Compound & Space group & System & Functional & Result \\
\hline
Au2Pt2Mg7 & I4/mmm, No. 139 & - & r2SCAN meta-GGA & average interband ε2 from 800 to 2500 nm 42.5; spectrally averaged (700–1350 nm) volume-normalised absorption of a small nanosphere in water 2.82 μm² per μm³; spectrally averaged (400–700 nm) volume-normalised absorption of a small nanosphere in water 19.4 μm² per μm³ \\
MoSc2Ge2 & P4/mbm, No. 127 & treated as non-magnetic & r2SCAN meta-GGA & shear elastic modulus 80.9 GPa; tensile modulus 200 GPa \\
Sc2La2Si2O & I4/mmm, No. 139 & - & DFT (PBEsol) & cell volume per atom 21 A^3/atom \\
Al4SrO7 & C2/c, No. 15 & - & r2SCAN meta-GGA & shear elastic modulus 53 GPa; tensile modulus 137 GPa \\